Q: What does a collision-limit estimate on PBE0-D3(BJ) give for the gas-phase reaction BiHMe2 → BiMe2 + H (remark: not checked against measurements)?
A: The log10 k_∞ (s⁻¹), upper bound, 200 °C is -10.1, the log10 k_∞ (s⁻¹), upper bound, 300 °C is -5.5 and the log10 k_∞ (s⁻¹), upper bound, 400 °C is -2.2.

Q: What does BEEF-vdW on rev-vdW-DF2 geometries give for an ordered monolayer of the phosphonic acid C10H6F17O3P (R-PO(OH)2 → RPO3* + H2, R = 1H,1H,2H,2H-perfluorodecyl) on bare W(110) substrate (remark: this kind of calculation missed its lab check)?
A: The SAM packing density with the lowest energy per adsorbate (2.36 vs 2.83 vs 3.54) is 3.54 molecules/nm².

Task: estimate the r2SCAN+rVV10 result for AlMe3 adsorbed on bare TiN(111), ending in Ti (adsorbed as the whole molecule, 1.08 per square nanometre) (remark: this method missed its lab check; the program warned about an electronic state; the slab's magnetism is unchecked; the slab's magnetism is probably much exaggerated; at best metastable, as a reacted form is lower in r2SCAN+rVV10).
Answer: adsorption energy relative to ½ Al2Me6 -2.45 eV

Task: estimate the r2SCAN+rVV10 result for Ti(NEt2)4 adsorbed on hydroxylated α-Al2O3(0001), with 15.3 bridging OH per nm² (coverage 0.73 per nm², intact) (remark: not checked against measurements).
Answer: adsorption energy, negative when adsorption is favourable -1.22 eV

Task: estimate the HSE06 result for a nearest-neighbor V_In–V_P pair in zinc-blende indium phosphide (charge -1, spin 1/2, about C3v symmetry, nucleus: In with 3 P at 2.53 to 2.54 Å, with the most spin, mean of 3 alike) (remark: this charge is never the stable one).
Answer: net unpaired spin inside the atomic Voronoi polyhedron 0.207 electrons, local s-channel spin population (PAW-sphere projection) 0.017 electrons, net p-electron spin within the atom's projector augmented-wave sphere 0.091 electrons and integrated d spin density inside the atomic PAW sphere 0.004 electrons

Q: What does r2SCAN+rVV10 give for MoF₆ on β-Si₃N₄(0001) with surface coverages of 6.0 OH/nm² and 6.0 NH/nm² (adsorbed as the whole molecule, 0.67 per square nanometre) (remark: not checked against measurements; the surface is metastable, as it has a lower form; a bond of the surface opens)?
A: The adsorption energy, negative when adsorption is favourable is -0.64 eV.

Q: What does r2SCAN+rVV10 give for the reaction NH3(g) + CH3* → NH2* + CH4(g) (exchange with a surface group; the molecule's H atom bonds to the surface group's C atom, and the rest of the molecule stays on the surface) at a surface In atom next to Ga on H-terminated GaN(0001) apart from the reaction site (fractional H surface coverage 0.75, Ga-H at a neighbouring site, slab supercell with 1.05 nm² surface area per side)?
A: The ΔZPE‡ (transition state minus adsorbed state) is -0.17 eV, the ΔE_ZPE of the TS with respect to the separated reactants is -0.02 eV, the zero-point energy correction to the adsorption energy before reaction is 0.14 eV and the zero-point vibrational contribution to the energy of reaction, from isolated reactants to isolated products is 0.05 eV.

Task: estimate the HSE06 + Boltzmann transport with a constant mean free path result for Ca₃Al₂Ge₂ (Immm, no. 71) (r2SCAN-optimized geometry with lattice parameters a < b < c) (remark: not checked against measurements).
Answer: orbital magnetoresistance with the field perpendicular to the current (three-axis average, field × mean free path = 100 T nm) 0.60 %, orbital magnetoresistance with the field perpendicular to the current (three-axis average, field × mean free path = 1000 T nm) 28 %, longitudinal orbital MR (three-axis average, field × mean free path = 100 T nm) 0.36 % and longitudinal orbital MR (three-axis average, field × mean free path = 1000 T nm) 12 %

Q: What does RPBE on rescaled PBEsol geometries give for the Cu impurity on the (0001) surface of Ru (ruthenium) (P6₃/mmc, no. 194) (A step (close-packed, square microfacet) of the unreconstructed stepped (011̄9) surface, 10.5 Å mean terrace width, A/B steps alternating, 1 Cu every 8.1 Å along the step) (remark: not checked against measurements)?
A: The energetic preference for the best step site over the best terrace site (positive for accumulation at steps) is 0.35 eV, the shift in step-edge energy per unit length for terrace-to-step transfer of copper is -43 meV/Å, the log10 of the step-to-terrace site occupancy ratio (most stable site of each, dilute Boltzmann estimate at 25 °C) is 6.0, the log10 of the step-to-terrace site occupancy ratio (most stable site of each, dilute Boltzmann estimate at 200 °C) is 3.8 and the log10 of the step-to-terrace site occupancy ratio (most stable site of each, dilute Boltzmann estimate at 400 °C) is 2.6.

Task: estimate the PBE0-D3(BJ)//ωB97X-D3(BJ) result for dissociative ionization of gas-phase RhBr₄ by electron impact to give RhBr₃⁺ + Br + 2e⁻ (remark: not checked against measurements; a ground state's spin is unsure).
Answer: thermochemical threshold E_th(0 K) 10.99 eV

Task: estimate the rev-vdW-DF2//r2SCAN+rVV10 result for the reaction Hf(NMe2)4 → Hf(NMe2)3* + NMe2* (Hf(NMe2)4 = tetrakis(dimethylamido)hafnium) at a full inhibitor layer of 3-hexyne (bound by hexyne → C6H9* + ½ H2; 3.4 per nm²) on clean cobalt (0001) surface (supercell area of 1.47 nm²) (remark: not checked against measurements; from a constrained structure, not a true saddle).
Answer: energy of the transition state with respect to the separated reactants 2.95 eV and ΔE‡ (from the adsorbed state) 3.61 eV

Q: What does transition-state theory on optB88-vdW//r2SCAN+rVV10 give for the reaction MoCl5 → MoCl4* + Cl* at a full inhibitor layer of acetic acid (bound by AcOH → C2H3O* + O* + ½ H2; 3.9 per nm²), less one molecule per cell, on clean molybdenum (110) surface (supercell area 1.54 nm², p_gas = 10 Pa) (remark: not checked against measurements; an upper limit; its electronic state is in doubt; the inhibitors move aside, over an unknown barrier; with estimated vibrations)?
A: The common logarithm of the net per-site reaction rate in s⁻¹ at 250 °C, competition from other reactions ignored is 4.1, the common logarithm of the net per-site reaction rate in s⁻¹ at 400 °C, competition from other reactions ignored is 4.1 and the common logarithm of the net per-site reaction rate in s⁻¹ at 550 °C, competition from other reactions ignored is 4.0.

Task: estimate the PW6B95-D3(BJ)//ωB97X-D3(BJ) result for an intermediate minimum on the potential energy surface for the gas-phase ligand exchange CuCl + Al(CH₃)₃ → Cu(CH₃) + Al(CH₃)₂Cl (singlet state, old and new bonds both present) (remark: not checked against measurements).
Answer: enthalpy minus the summed enthalpies of the isolated reactants, all at 298 K -153.5 kJ mol⁻¹

Q: What does PBEsol give for polar orthorhombic (Pca21) ZrO2 with Al on 6.25% of the cation sites and compensating vacancies on 1.56% of the O sites ((001) film at 0% biaxial strain, one quasi-random Zr30Al2O63 cell, uniform polarization reversal with the polar and spacer layers swapping roles) (remark: the same calculation in r2SCAN+rVV10 missed its lab check; real films switch at far lower fields)?
A: The homogeneous-switching coercive field from the path's steepest slope, forward is 5.3 MV/cm and the intrinsic E_c from the steepest slope of the path (backward) is 2.9 MV/cm.

Q: What does PBE0-D3(BJ)//ωB97X-D3(BJ) give for the gas-phase oxidative addition Ru(tmm)(CO)2 + N2H4 → Ru(NH2)2(tmm)(CO)2 (tmm: trimethylenemethane) (remark: the same calculation in ωB97M-V missed its lab check on transition metals' reaction enthalpies; a species has a lower, rearranged form)?
A: The enthalpy of reaction at 298 K is 28.9 kJ mol⁻¹.

Q: What does harmonic transition-state theory on r2SCAN+rVV10//rev-vdW-DF2 give for the Ir(CH₂CHCH₂)₂ + O → Ir(CH₂CHCH₂) + CH₂CH(CH₂)O reaction with all species adsorbed on Ir(111) (remark: the same calculation in rev-vdW-DF2 missed its lab check on barriers; the barrier may be far too high, as the path may not begin at the reactant's lowest pose; only an estimate, as no saddle converged)?
A: The log10(k_f/s⁻¹) at 200 °C, per site at unit coverages is -8.4, the log10(k_f/s⁻¹) at 300 °C, per site at unit coverages is -4.7, the log10(k_f/s⁻¹) at 400 °C, per site at unit coverages is -2.0 and the log10 of the reverse reaction rate per site in s⁻¹ at unit coverages and 300 °C is -2.2.